HSE06-D3(BJ)//r2SCAN+rVV10 run on amorphous SiO2 film surface with an areal OH density of 4.1/nm², reaction O-H* + Ru(EtCp)2 → O-Ru(EtCp)* + EtCpH (Ru(EtCp)2 = bis(ethylcyclopentadienyl)ruthenium) at a full inhibitor layer of trimethoxy(propyl)silane (bound by Si(nPr)(OMe)3 + H* → SiC5H13O2* + CH4O; 2.8 per nm²), less one molecule per cell,, cell footprint 1.45 nm² (remark: not checked against measurements; one patch of a glass that a learned potential made; the slab has a lower form) finished: TS energy relative to separated reactants = 1.77 eV, activation barrier relative to the adsorbed state = 2.61 eV, reaction energy from the separated reactants to the adsorbed products = 1.00 eV, reaction energy from the separated reactants to the separated products = 2.16 eV
r2SCAN on r2SCAN+rVV10 geometries run on hydrogenated amorphous silicon carbonitride (SiCN:H) with 39% H (modelled as Si36N22C28H54), reaction Si-H + HBr → Si-Br + H2 of one molecule with one Si-H bond, mean over 3 typical bonds (remark: barely checked against measurements; the glass is a bond-switching model; probably about 0.2 eV too low, to judge by coupled cluster on molecules) finished: transition-state energy relative to the gas-phase molecule and pristine glass = 1.17 eV, activation energy Ea from the lowest-energy pre-reaction state at the bond = 1.36 eV
optB88-vdW//r2SCAN+rVV10 run on bare tungsten(110), reaction [C4H7O]* + Ru(EtCp)2 → EtCp* + [C4H7O]Ru(EtCp)* (Ru(EtCp)2 = bis(ethylcyclopentadienyl)ruthenium) at a full inhibitor layer of butanal (bound by butanal → C4H7O* + ½ H2; 4.0 per nm²), cell footprint 1.48 nm² (remark: not checked against measurements; from a constrained structure, not a true saddle) finished: TS energy relative to separated reactants = 4.86 eV, activation barrier relative to the adsorbed state = 5.75 eV
r2SCAN+rVV10 run on TiN(111) with a full monolayer of O at the next-layer N lattice sites and 1/3 ML H bonded to O, reaction O-[C5H13O2Si]* + MoCl5 → O-MoCl4* + [C5H13O2Si]Cl at a full inhibitor layer of trimethoxy(propyl)silane (bound by Si(nPr)(OMe)3 + H* → SiC5H13O2* + CH4O; 1.8 per nm²), cell footprint 1.62 nm² (remark: not checked against measurements) finished: TS energy relative to separated reactants = 0.34 eV, reaction energy from the separated reactants to the adsorbed products = -1.04 eV, reaction energy from the separated reactants to the separated products = -0.64 eV
r2SCAN+rVV10 run on amorphous HfO2 film surface with an areal OH density of 6.7/nm², reaction O-H* + Hf(NEtMe)4 → O-Hf(NEtMe)3* + HNEtMe (Hf(NEtMe)4 = tetrakis(ethylmethylamido)hafnium) at a full inhibitor layer of aniline (bound by aniline + OH* → C6H6N* + H2O; 4.2 per nm²), less one molecule per cell,, cell footprint 1.19 nm² (remark: not checked against measurements; a surface atom is drawn up, over an unknown barrier; an unconfirmed saddle; one patch of a glass that a learned potential made) finished: TS energy relative to separated reactants = 0.30 eV, transition-state destabilization by the inhibitor (positive if raised), inhibited minus uninhibited surface at their respective best sites = 2.46 eV
optB88-vdW//r2SCAN+rVV10 run on bare Mo(110), reaction MoCl5 → MoCl4* + Cl* at a full inhibitor layer of ethanethiol (bound by EtSH → C2H5S* + ½ H2; 5.9 per nm²), 1.54 nm² cell (remark: not checked against measurements; the inhibitors move aside, over an unknown barrier; the top may be a constrained point on the way into the layer) finished: TS energy relative to separated reactants = -0.76 eV
r2SCAN+rVV10 run on InGaZnO4 in the amorphous state, reaction In-O + H2O → In-OH + H-O of one molecule with one In-O bond, reaction at one typical 2.19 Å bond, where the attacked In has 6 O ligands and the departing O binds 4 In at 108°, 112° and 139° to that bond (remark: barely checked against measurements; a learned potential made the glass; probably about 0.2 eV too low, to judge by coupled cluster on molecules; the search is unsure in glasses with a metal; the attacked bond doesn't fully break) finished: transition-state energy relative to the gas-phase molecule and pristine glass = 1.12 eV
r2SCAN+rVV10 run on organosilicate glass (SiCOH) with one methyl group to three Si (modelled as Si30C10O55H30), reaction Si-O + H2O → Si-OH + H-O of one molecule with one Si-O bond, lowest found in a search over such bonds (remark: barely checked against measurements; the glass is a bond-switching model; probably about 0.2 eV too low, to judge by coupled cluster on molecules) finished: transition-state energy relative to the gas-phase molecule and pristine glass = 0.51 eV
optB88-vdW//r2SCAN+rVV10 run on amorphous TiO2 film surface with an areal OH density of 4.1/nm², reaction [C6H5N]H* + Hf(NMe2)4 → [C6H5N]Hf(NMe2)3* + HNMe2 (Hf(NMe2)4 = tetrakis(dimethylamido)hafnium) at a full inhibitor layer of aniline (bound by aniline + OH* → C6H6N* + H2O; 2.7 per nm²), less one molecule per cell,, cell footprint 1.46 nm² (remark: not checked against measurements; one patch of a glass that a learned potential made) finished: TS energy relative to separated reactants = -0.86 eV, activation barrier relative to the adsorbed state = 1.57 eV, reaction energy from the separated reactants to the adsorbed products = -1.65 eV, reaction energy from the separated reactants to the separated products = -1.03 eV
optB88-vdW//r2SCAN+rVV10 run on model native oxide of W: a-WO3, 4.1 OH nm⁻², reaction [C4H9S]* + MoCl5 → Cl* + [C4H9S]MoCl4 at a full inhibitor layer of butanethiol (bound by BuSH + OH* → C4H9S* + H2O; 4.1 per nm²), cell footprint 1.46 nm² (remark: not checked against measurements; a lower path may exist; an unconfirmed saddle; one patch of a glass that a learned potential made) finished: TS energy relative to separated reactants = 0.15 eV, activation barrier relative to the adsorbed state = 1.01 eV
rev-vdW-DF2 on r2SCAN+rVV10 geometries run on organosilicate glass (SiCOH) with CH3/Si = 1 (Si22C22O33H66 model), reaction Si-CH3 + HCl → Si-Cl + CH4 of one molecule with one Si-CH3 bond, scission of one 1.84 Å bond chosen for its low-lying transition state, with 3 O and 1 C around the attacked silicon and 3 H and 1 Si around the leaving carbon, whose other bonds lie 111°, 111° and 112° from it (remark: barely checked against measurements; the glass is a bond-switching model; probably about 0.2 eV too low, to judge by coupled cluster on molecules) finished: transition-state energy relative to the gas-phase molecule and pristine glass = 1.17 eV, activation energy Ea from the lowest-energy pre-reaction state at the bond = 1.67 eV
rev-vdW-DF2 on r2SCAN+rVV10 geometries run on Si40C44H60 model of a-SiC:H at 42 at% H, reaction Si-H + NH3 → Si-NH2 + H2 of one molecule with one Si-H bond, min. found across such bonds (remark: barely checked against measurements; the glass is a bond-switching model; probably about 0.2 eV too low, to judge by coupled cluster on molecules) finished: transition-state energy relative to the gas-phase molecule and pristine glass = 1.07 eV
HSE06-D3(BJ)//r2SCAN+rVV10 run on amorphous Si3N4 with 4.3 NH2 and 4.3 NH per nm², reaction Ru(C6H6)(chd) → Ru(C6H6)* + chd (Ru(C6H6)(chd) = (benzene)(1,3-cyclohexadiene)ruthenium) at a full inhibitor layer of acetylacetone (enol) (bound by Hacac + NH2* → C5H7O2* + NH3; 3.4 per nm²), 1.16 nm² cell (remark: not checked against measurements; a structure isn't fully relaxed; from a constrained structure, not a true saddle; its edge-sharing tetrahedra may be unusually reactive; one patch of a glass that a learned potential made; other bonds change too; the slab has a lower form) finished: TS energy relative to separated reactants = 6.96 eV, activation barrier relative to the adsorbed state = 7.60 eV, transition-state destabilization by the inhibitor (positive if raised), inhibited minus uninhibited surface at their respective best sites = 5.29 eV
rev-vdW-DF2 on r2SCAN+rVV10 geometries run on hydrogenated amorphous silicon nitride (a-SiN:H, 20 at.% H, Si44N62H26 supercell), reaction Si-H + CH3OH → Si-OCH3 + H2 of one molecule with one Si-H bond, one representative 1.48 Å bond, attacked Si coordinated by 1 H and 3 N, leaving H by 1 Si (remark: barely checked against measurements; the glass is a bond-switching model; probably about 0.2 eV too low, to judge by coupled cluster on molecules) finished: transition-state energy relative to the gas-phase molecule and pristine glass = 2.13 eV, activation energy Ea from the lowest-energy pre-reaction state at the bond = 1.92 eV
optB88-vdW//r2SCAN+rVV10 run on bare copper(111), reaction [C8H20NSi]* + Hf(NMe2)4 → NMe2* + [C8H20NSi]Hf(NMe2)3* (Hf(NMe2)4 = tetrakis(dimethylamido)hafnium) at a full inhibitor layer of butyl(dimethylamino)dimethylsilane (bound by SiMe2(nBu)(NMe2) → SiC8H20N* + ½ H2; 1.3 per nm²), cell footprint 1.48 nm² (remark: not checked against measurements; from a constrained structure, not a true saddle) finished: TS energy relative to separated reactants = 1.01 eV, activation barrier relative to the adsorbed state = 2.10 eV
PBE0-D3(BJ) on r2SCAN+rVV10 geometries run on carbon-doped oxide (SiCOH) with two CH3 for every three Si (amorphous Si27C18O45H54 model), reaction Si-CH3 + HF → Si-F + CH4 of one molecule with one Si-CH3 bond, scission of a representative 1.83 Å bond, with 3 O and 1 C around the attacked silicon and 3 H and 1 Si around the leaving carbon, whose other bonds lie 108°, 111° and 113° from it (remark: barely checked against measurements; the glass is a bond-switching model; probably about 0.2 eV too low, to judge by coupled cluster on molecules) finished: transition-state energy relative to the gas-phase molecule and pristine glass = 1.63 eV, activation energy Ea from the lowest-energy pre-reaction state at the bond = 1.94 eV